DFT results

When a C atom (in C16H41HfN4; bonded to 3 H and C; 2.5 Å above the adsorbate-free surface's top heavy atom) of reacted Hf(NEt2)4 (turned into C16H41HfN4 (with H from the slab, on O)) on silanol-terminated SiO₂ (α-cristobalite, (101) face) with 4.9 single ≡Si–OH sites per nm² (surface coverage 0.61 nm⁻²) is calculated with r²SCAN+rVV10 (remark: other products may be lower), the C-H bond distance is 1.09 Å and the C–C bond length is 1.52 Å.